First-principles data

hybrid DFT (HSE06) predicts that the (10-10) CaCu2Al surface (P6_3/mmc) (10.9 Å thin film) has a theoretical electronic band gap of 0.0 eV.
DFT (r2SCAN) predicts that the (11-20) surface of Mg3Ga (P-6m2) (9.5 Å film) has a mean nearest-neighbour distance of 2.885 angstrom, a film thickness measured between the outermost atomic centers of 8.049 angstrom and a minimum interatomic distance of 2.797 angstrom.
SOGGA11 predicts that neutral N in an interstitial position in MgZr9In2 (P4/mmm) (24-atom simulation cell) has an electronic density of states near the Fermi level (within about 0.4 eV) of 0.952 states/eV per atom.
HISS gives the (101) Hg2SiTe4 surface (I-42m) (16.7 Å thin film) (remark: doubtful: it includes the strain energy of another functional's geometry) a surface energy of 0.1 J/m².